DFT (r2SCAN) gives Y4ZrRuRhN (space group C2) (spin-orbit: if heavy) a lowest principal value of ρ_e-ph at 300 K from r2SCAN with any correction for spin-orbit interaction of 142.72 μΩ·cm, a r2SCAN electrical resistivity anisotropy ratio (max/min, including any SOC correction) of 2.11, a r2SCAN Ziman electron-phonon resistivity at 77 K, SOC-corrected where applicable of 31.81 μΩ·cm, a (1/ρ)(dρ/dT) of the phonon-limited resistivity at 300 K in r2SCAN with any SOC correction of 0.357 % per K, an electron Drude lifetime τ_D at T = 300 K from r2SCAN, with spin–orbit correction if any of 8.2 fs and a ħω_p (r2SCAN, incl. any SOC correction) of 1.82 eV.
linear response in r2SCAN predicts that Ba3Nb4O12 (space group Im-3m) has a total EPC strength of 0.23.
Meep, on r2SCAN predicts that Fe5TiO9 (space group P3c1) (gap: HSE06, wavelength: 193, period: 100, width: 30, height: 150) has a wire-grid PER at 193 nm of 19.7 dB and a wire grid polarizer transmission (193 nm) of 27 %.
a learned potential, harmonic, on a structure that the potential relaxed and DFT didn't predicts that BaPd2P4 (space group I4/mmm) (element: Ba) has a lowest Γ-point optical phonon frequency from a machine-learned potential (negative if imaginary) of 77 cm-1, a ML-potential frequency of the top Gamma-point phonon excluding the LO shift of 493 cm-1, a lowest phonon frequency at cell-doubling wavevectors from a machine-learning potential (negative if imaginary) of 55 cm-1, a most negative phonon frequency (MLIP, 0 if no imaginary modes) of 0 cm-1, a maximum phonon frequency (machine-learning potential) of 500 cm-1 and an average phonon frequency from a machine-learning interatomic potential of 219 cm-1.
DFT (r2SCAN) gives Tl2PbScIn3S8 (space group C2/m) a formation energy per atom of -0.91 eV per atom.
DFT (r2SCAN) gives CuAuWTe4 (space group I222) an incompressibility of 19 GPa.
r2SCAN+rVV10 predicts that NaLi7Mg4Cd4Bi8 (space group I-4m2) has a crystallographic density D_x of 6.00 g/cm^3 and an energy relative to competing phases of 15 meV/atom.
DFT (r2SCAN) predicts that a (102)-oriented CdZnAs4 surface (space group Pc) has a surface energy per unit area of 0.52 J/m^2.
r2SCAN+U gives Cu2NiTiO4 (space group P2/c) a mean atomic volume of 11.2 Å3/atom.
r2SCAN+U+rVV10, with HSE06's ε∞ predicts that Cu2BeO3 (space group Pmmn) has a static dielectric constant κ of 12.1.
Boltzmann equation in r2SCAN, with Cu's mass set to 23 predicts that delafossite copper(I) aluminate (space group R-3m) (temperature: 300, grain: 20, mass of: Cu, mass: 23.0) has a mean phonon thermal conductivity κ_ph for 20 nm grains at 300 K from the Boltzmann transport equation with r2SCAN force constants and an altered mass for one atomic species of 19.11 W m⁻¹ K⁻¹.
r2SCAN+rVV10 predicts that Ac2O2Te (space group I4/mmm) has a crystallographic density D_x of 8.38 g/cm^3, an energy relative to competing phases of -244 meV/atom and a cohesive energy per atom of 6.50 eV per atom.
DFT (r2SCAN) predicts that scandium polonide (ScPo) (space group Fm-3m) has an RMS Fermi velocity v_F,rms of 4.19 10⁵ m/s, a ħω_p,a of 3.79 eV, a Drude plasma frequency for E ∥ b of 3.79 eV and a ħω_p,c of 3.79 eV.
r2SCAN+rVV10 predicts that a (10-10)-oriented Ba3MgTe2S3 surface (space group P-62m) has a surface energy per unit area of 0.39 J/m^2.
r2SCAN+rVV10 gives NaInCl2 (space group Cm) a theoretical lowest direct bandgap of 2.63 eV.
DFT (r2SCAN) predicts that MoON (space group Pc) has a formation energy per atom of -1.00 eV per atom.